First-principles data

Crystal  Space group  System  Functional  Remark  Result  measured
NbHf2IrO8  Cmm2  uniaxially strained by +2.4% along [100]  DFT-LDA  -  harmonic mean of the directional hole effective masses 1.418 m_e; E_strain 8.561 meV atom⁻¹; tension-positive uniaxial stress 10.04 GPa  -
Mg3Zn2O5  R-3m  +3.38% shear strain between [1-100] and [11-20]  SCAN  -  calculated bandgap energy 2.95 eV  -
Ag3As  Pmm2  -  rSCAN  doubtful: it includes the strain energy of another functional's geometry  ΔEf 0.13 eV/atom  -
GaAlB2N4  P-42m  -  DFT-LDA  -  min. optical phonon freq. at Γ (imag. as negative) 278.0 1/cm  -
MoTiCN  P3m1  with the lattice vectors of ZrMoCN  DFT (PBEsol)  -  average DOS within approximately ±0.2 eV of the Fermi level 0.986 states/eV per atom; mean Fermi speed 2.264 10⁵ m/s  -
Na3In  Fm-3m  -  DFT-LDA  without LO-TO splitting  highest Γ-point phonon frequency 157 1/cm  -
Cs2SnBr6  Fm-3m  on the lattice of Cs2SnI6  HSEsol  -  calculated minimum direct energy gap 2.812 eV  -
tetragonal perovskite TiBaO3  -  (001) plane strained biaxially by -2.4%  DFT (PBEsol)  -  calculated minimum direct energy gap 2.594 eV  unstrained TiBaO3 (tetragonal, P4mm): smallest direct gap 3.05 eV (single crystal, 298 K, from k^2 extrapolation, optical absorption edge)
HfSiC2  P3m1  P3m1 ordering, 25% unlike pairs  DFT (PBEsol)  -  mean atomic volume 13.0 Å³ per atom  -
natrite (Na2CO3)  -  (001) plane strained biaxially by +1.5%  DFT (r2SCAN)  -  d_max from O to its first coordination shell 1.290 Å; lattice strain perpendicular to the (001) planes -1.311 %  -
ferruccite (NaBF4)  Cmcm  applied [010]–[001] shear of +3.6%  DFT (r2SCAN)  -  effective mass of electrons 0.63 m_e  -
GeBiInTe4  I-4m2  at a pressure of 4 GPa  DFT (PBE)  -  volume change -8.362 %  -
Sn3S4Se2  P-3m1  P-3m1 ordering, 17% unlike pairs  PBE0@PBE  -  calculated bandgap energy 1.87 eV  -
PbSi3  R3m  with the lattice vectors of SnSi3  DFT (PBEsol)  -  average DOS within approximately ±0.2 eV of the Fermi level 0.126 states/eV per atom  -
HfZnO3  R3c  -  DFT (r2SCAN)  -  harmonic mean of the directional hole effective masses 2.898 m_e  -
CrZr5N6  Pmmm  -  DFT (r2SCAN)  doubtful: it includes the strain energy of another functional's geometry  ΔEf -1.76 eV/atom  -
NbW3S5Se3  P3m1  -  r2SCAN+D3(BJ)  -  ΔEf -0.90 eV/atom  -
InScN2  P4/mmm  uniaxially strained by +3.6% along [110]  DFT (r2SCAN)  -  calculated minimum direct energy gap 1.204 eV  -
As3N5  Imm2  (100) plane strained biaxially by -2.4%  PBE0@PBE  -  calculated minimum direct energy gap 3.486 eV  -
CdZnO2  Cm  -  DFT (PBE)  -  ΔEf -1.20 eV/atom  -
Zn4Hg4S7Se  P3m1  uniaxially strained by -4.5% along [0001]  Stillinger-Weber (force field)  -  mean atomic volume 22.5 Å³ per atom  -
CSi2  Imma  -  DFT (r2SCAN)  -  average DOS within approximately ±0.2 eV of the Fermi level 0.150 states/eV per atom  -
HgCdTe2  P-4m2  uniaxially strained by +2% along [100]  Stillinger-Weber (force field)  -  mean atomic volume 34.1 Å³ per atom  -
BiP  R3m  -  DFT (PBEsol)  doubtful: the gap is so narrow that the bands may be crossed or inverted  calculated bandgap energy 0.04 eV  -
HfSi5C5Sn  P3m1  at a pressure of 15 GPa  DFT (PBEsol)  -  volume change -7.476 %  -
GaPtMn  P63/mmc  -2.4% biaxial (0001) strain at constant perpendicular cell length  TPSS  -  average DOS within approximately ±0.2 eV of the Fermi level 0.494 states/eV per atom; spin polarisation of the electronic states near the Fermi level -36.67 %; largest local magnetic moment (spin contribution) 3.148 μ_B  -
Al3GaP3As  R3m  uniaxially strained by +2% along [0001]  DFT (PBEsol)  -  calculated minimum direct energy gap 1.658 eV  -
ZnAu2SiS4  I-42m  at a pressure of 6 GPa  DFT (r2SCAN)  -  harmonic mean of the directional hole effective masses 0.366 m_e  -
VTa2Ti2N5  I4mm  -  PET-OMat-S (machine-learned potential)  -  elastic modulus C44 81.89 GPa; Poisson's ratio νH in the Hill approximation 0.303; polycrystalline longitudinal sound velocity 6.922 km/s; isotropic aggregate VS 3.678 km/s; ΘD (elastic) 567.4 K  -
simple cubic Si  -  -  DFT (PBE)  -  average DOS within approximately ±0.4 eV of the Fermi level 0.444 states/eV per atom; highest Γ-point phonon frequency of the simulation cell 245.0 1/cm  -
Ni2Pt3Fe5  P4/mmm  -  DFT (PBEsol)  -  net spin moment 1.59 μ_B/atom  -
Zn2SeS  P3m1  uniaxially strained by -2% along [11-20]  r2SCAN+D3(BJ)-ATM  without LO-TO splitting  highest Γ-point phonon frequency 340 1/cm  -